| compound | case | method | remark | oxygen-17 quadrupolar coupling C_Q [MHz] | quadrupolar asymmetry parameter ηQ |
|---|---|---|---|---|---|
| amorphous InGaZnO4 (cooled at 270 K/ps) | O atom (of a hydroxyl; neighbours Zn at 1.94 Å (which has 4 O), Ga at 2.13 Å (5 O), In at 2.39 Å (6 O); H at 0.991 Å; 0.99 Å from the defect) at interstitial H (charge -1; as a hydroxyl; nearest metals Zn at 2.1 Å, Ga at 2.3 Å, Ga at 2.5 Å, In at 2.9 Å and In at 3.2 Å) | HSE06 on r2SCAN geometries | such values missed their lab check; a learned potential made the glass; metals trap two of the electrons, and in HSE06 such forms are almost never as stable as charge +1; includes a lasting rearrangement of the glass; the sign means little, as η is near 1 | 4.84 | 0.79 |